Formula	Space group	Theory	Remark	Density of states at the Fermi energy [states/eV per atom]
Li$_{2}$TaOsS$_{6}$	R3, no. 146	DFT-LDA	doubtful: the k-mesh, or the interpolation on it, may be too coarse	0.747